δ-MoN [P6_3mc] was studied in DFT-r2SCAN, where its near-Fermi-level density of states (DOS, window half-width ≈ 0.4 eV) equals 0.363 states/eV per atom.
Hf3 N6 V2 Zr1 [P-6m2] (same cell size and shape as Hf3ZrNb2N6) was studied in DFT-r2SCAN, where its near-Fermi-level density of states (DOS, window half-width ≈ 0.4 eV) equals 0.527 states/eV per atom.
Al7 B1 Zr4 [P-6m2] was studied in DFT-PBEsol, where its near-Fermi-level density of states (DOS, window half-width ≈ 0.4 eV) equals 0.354 states/eV per atom, its modulus of rigidity (Hill average) equals 64.02 GPa, its VRH-averaged elastic modulus E equals 161.9 GPa, its maximum zone-centre vibrational frequency of the computational cell equals 476.6 1/cm, its ν_H equals 0.265 and its v_L (polycrystal) equals 6.577 km/s.
Within DFT-r2SCAN, Ir1 Mo1 Pt8 [P4/m] is found to have a near-Fermi-level density of states (DOS, window half-width ≈ 0.4 eV) of 0.913 states/eV per atom, a maximum zone-centre vibrational frequency of the computational cell of 188.9 1/cm and a ΔH_mix relative to IrPt4 (I4/m) and MoPt4 (I4/m) of -30.08 meV/atom.
C1 La2 Ni1 Zn1 [P4/mmm] was studied in DFT (LDA), where its near-Fermi-level density of states (DOS, window half-width ≈ 0.4 eV) equals 0.784 states/eV per atom.
LaY3Rh4 [Cm] was studied in HSE12+SOC, where its near-Fermi-level density of states (DOS, window half-width ≈ 0.4 eV) equals 0.272 states/eV per atom and its ΔH_mix relative to LaRh (Cmcm) and YRh (Cmcm) equals 7.545 meV/atom.
Within BEEF-vdW, BaCaAg2Sn2 [C2] is found to have a near-Fermi-level density of states (DOS, window half-width ≈ 0.4 eV) of 0.341 states/eV per atom and a ΔH_mix relative to BaAgSn (Imm2) and CaAgSn (Imm2) of 13.53 meV/atom.
F2 K1 [I4/mmm] was studied in DFT-PBEsol (remark: doubtful: the average over energy may be far from the value at the Fermi level itself, and can even change the other way), where its near-Fermi-level density of states (DOS, window half-width ≈ 0.4 eV) equals 0.899 states/eV per atom.